First-principles data

compound & symmetry & system & functional & result & measured \\
\hline
Tb2O2S & #164 & - & WC & density of states within about 0.2 eV of the Fermi level 2.662 states/eV per atom; spin polarisation near the Fermi level -100 %; largest spin moment on one atom 5.905 μB & ordered moment 8.36 μB (for Tb, 1.5 K) \\
SrCaTi2N4 & P4mm & - & PBEsol & elastic constant C13 79.34 GPa; elastic constant C33 207.5 GPa; elastic constant C44 50.77 GPa; Poisson's ratio (Hill average) 0.376 & - \\
MgLa2Y & #99 & +1.6% (001) biaxial strain & HSE06 & volume 34.0 Å³/atom & - \\
KRbRuO2Cl4 & I-4m2 & - & AM05 & calculated band gap 1.28 eV & - \\